HgCd4STe4 (Cm)
functional: Stillinger-Weber (force field)
bulk modulus B: 46 GPa

W-Ru compound WRu4 (I4/m), at the lattice parameters of WAl4
functional: HSE06
computed band gap: 0.00 eV

In-Pb-Bi compound InPbBi (Pnma)
functional: HSE06
remark: doubtful
density of electronic states g(E) within roughly 0.4 eV on either side of the Fermi level: 0.433 states/eV per atom

C6H14N4O6 (P2_1/c)
functional: r²SCAN+D4
computed band gap: 3.55 eV